Computed values

SnPtS2Se2 (Cm) was studied in HSE06+D3, where its average layer-to-layer distance equals 5.896 Å. HfS8V2Zr (C2/m, no. 12) was studied in r2SCAN+D3(BJ), where its average layer-to-layer distance equals 5.726 Å. Within r2SCAN+D3(BJ), MoSSe3W (P21/m, no. 11) is found to have an average layer-to-layer distance of 6.460 Å. Within r2SCAN+D3(BJ), Hf2SSe5Ta (Cm, no. 8) is found to have an average layer-to-layer distance of 6.177 Å. I6InRu (C2, no. 5) was studied in rev-vdW-DF2, where its average layer-to-layer distance equals 6.481 Å. Within r2SCAN+D3(BJ), HfNbS2Te2 (P2/m) is found to have an average layer-to-layer distance of 6.522 Å. Within r2SCAN+D3(BJ), Nb2PdS4Se2 (C2/m, no. 12) is found to have an average layer-to-layer distance of 5.941 Å. Within r2SCAN+D3(BJ), Ga6SSe5 (Cm, no. 8) is found to have an average layer-to-layer distance of 8.006 Å.